amorphous InGaZnO4 (cooled at 270 K/ps), Ga atom (bonded to 4 O at 1.80 to 1.88 Å), defect-free, quenched sample 2 / HSE06 on r2SCAN geometries (remark: such values missed their lab check; a learned potential made the glass) / C_Q (e²qQ/h) of ⁷¹Ga 14.5 MHz